When the decomposition of adsorbed Rh(CH3CH(CH2)CH3)Cl2 to adsorbed RhCl2 and CH3CH(CH2)CH3 species on the Al/Rh-terminated (110) surface of RhAl is calculated with RPBE//rev-vdW-DF2 (remark: this method puts whole depositions too far uphill), the reaction energy at infinite separation of the adsorbed species is -0.11 eV.